First-principles data

With DFT (r2SCAN), we obtain for CuS$_{2}$O$_{7}$ (P$\bar{1}$, No. 2) a largest spin moment on one atom of 0.744 μB. With r2SCAN+D3(BJ), we obtain for xenon(II) fluoride (I4/mmm, No. 139) (-0.75% uniaxial strain along [001]) a hole mass (harmonic mean over directions) of 1.501 m_e.